First-principles data

crystal; space group; system; functional; remark; result; expt.
3R-indium monoselenide; -; two-dimensional crystal, thickness 1 layer; r²SCAN+D3(BJ); -; "average nearest-neighbor distance 2.645 Å; thickness d from the bottommost to the topmost atom 5.334 Å; unit-cell parameter a 4.016 Å"; -
Ge3SSeTe(010) slab; Cm, No. 8; 6.0 Å slab; DFT-PBE; -; surface formation energy 0.3 J m-2; -
A15 Mo3Ga; Pm-3n, No. 223; neutral Mo_Ga, 32-atom simulation cell, Ga-rich chemical potentials; DFT-PBE; -; defect formation enthalpy ΔH_f 1.6 eV; -
rhombohedral antimony triiodide; R-3, No. 148; Ge_Sb, biaxial ε_∥ = -0.5% on (0001), doping level 1/8; PBEsol+D3; -; "net μ_spin per cell 0.956 Bohr magnetons; largest atomic spin magnetic moment 0.124 Bohr magnetons"; -
wurtzite InN; P63mc; Cd substituting for In, 1 in 18; mBJ; -; "calculated widest DOS gap near the Fermi level E_F 0.818 eV; calculated ε(lowest unoccupied) − ε(highest occupied) 0.000 eV"; undoped InN (wurtzite, P63mc): band gap = 0.7 eV (298 K, approximate)
Ga5AlP4As2; P3m1, No. 156; -; GFN1-xTB (tight binding); -; compression modulus 66 GPa; -
Hf2CSi; Pmn21; -; DFT-PBEsol; -; heat of formation -0.5 eV atom⁻¹; -
B3 aluminum arsenide(110) slab; -; 10.1 Å slab; vdW-DF-C09; doubtful: it includes the strain energy of another functional's geometry; surface formation energy 1.0 J m-2; -
beta-tin nitride; P6_3/m, No. 176; -; DFT-PBEsol; -; calculated ε(lowest unoccupied) − ε(highest occupied) 0.078 eV; -
SnGe2S3; P3m1; neutral Ge vacancy (site 1 of 2), 24-atom cell; DFT-PBEsol; -; "mean outward relaxation of the nearest neighbours around the defect 0.107 Å; maximum host-atom displacement 0.190 Å"; -
VW2Si6; Fmmm; (001) surface, 13.6 Å film; WC; -; DOS within ~0.2 eV of E_F 0.548 states/eV per atom; -
ScNbP2Br2; Pm, No. 6; two-dimensional crystal, thickness 1 layer; HSE03; -; calculated smallest direct gap 1.643 eV; -